Computed values

At the HSE06 level, a substitutional In dopant in diamond cubic Si (charge 0, spin 1/2, about Cs symmetry, nucleus: Si with 4 Si at 2.33 to 2.36 Å, 2.33 Å from the atom with the most spin) (remark: the cell is far too small for this state; the isotropic part lacks core polarization) shows a ²⁹Si principal hyperfine coupling constant (smallest in magnitude) of -0.29 MHz, a middle principal silicon-29 HFC value by magnitude of 6.60 MHz and a silicon-29 hyperfine interaction along the principal axis of strongest coupling of 7.30 MHz.